Calculated properties

rhombohedral Sc5Li3Te8 in R-3m, #166, (12-32) facet | r²SCAN+rVV10 | surface energy γ 0.67 J/m^2
tetragonal NbBaO2N in P4/mmm, #123, (100) facet | r²SCAN+rVV10 (remark: perhaps lowered by a distortion) | surface energy γ 1.35 J/m^2
B2 PdCa, (110) facet | r²SCAN+rVV10 | surface energy γ 0.94 J/m^2
rhombohedral tetraarsenic trisulfide in R-3m, #166, (11-26) facet | r²SCAN+D4 | surface energy γ 0.45 J/m^2
MnP-type iridium monosilicide, (011) facet | LDA | surface energy γ 1.87 J/m^2
trigonal MgCaS2 in P3m1, #156, (10-12) facet | r²SCAN | surface energy γ 0.60 J/m^2
Ba3Rh4Zn4 in I-43m, (211) surface | r²SCAN | surface energy γ 0.99 J/m^2
monoclinic In2Au5Pd5 in C2/m, #12, (311) facet | r²SCAN | surface energy γ 1.10 J/m^2
orthorhombic RhMgSi in Pnma, #62, (112) facet | r²SCAN | surface energy γ 1.36 J/m^2
tetragonal Tl3Ho5 in I4/mcm, #140, (100) facet | r²SCAN | surface energy γ 1.11 J/m^2
monoclinic WGeAs in C2/m, #12, (110) facet | LDA | surface energy γ 1.78 J/m^2
hexagonal Fe2Re3Si3 in P63/mcm, #193, (0001) facet | r²SCAN | surface energy γ 2.25 J/m^2
Hf4AlC2 in Cmcm, (001) surface | GGA-PBEsol | surface energy γ 2.11 J/m^2
monoclinic RuSn7Pb8Te16 in Cm, #8, (021) facet | r²SCAN+rVV10 | surface energy γ 0.34 J/m^2
trigonal MgBi2Ba3O9 in P-3m1, #164, (10-12) facet | r²SCAN+rVV10 | surface energy γ 1.28 J/m^2
cubic In4As3Se in Pm-3m, #221, (100) facet | r²SCAN+rVV10 | surface energy γ 0.54 J/m^2
orthorhombic ZnNi3La3 in Cmcm, #63, (010) facet, no spin | r²SCAN | surface energy γ 0.91 J/m^2
Co5Al6 in Immm, (123) surface | r²SCAN | surface energy γ 2.17 J/m^2
tetragonal ZnIr4Sc3 in P4/mmm, #123, (001) facet | r²SCAN | surface energy γ 2.19 J/m^2
HfWRe in Imma, (100) surface | r²SCAN | surface energy γ 3.26 J/m^2
triclinic BiGdCaBaO6 in P-1, #2, (1-11) facet | r²SCAN | surface energy γ 1.02 J/m^2
orthorhombic HoGeSi in Cmcm, #63, (061) facet | LDA | surface energy γ 1.12 J/m^2
Sr3Pt2Zn3 in Cmcm, (170) surface | r²SCAN | surface energy γ 0.64 J/m^2
monoclinic Bi11SbF36 in C2, #5, (001) facet | r²SCAN | surface energy γ 0.37 J/m^2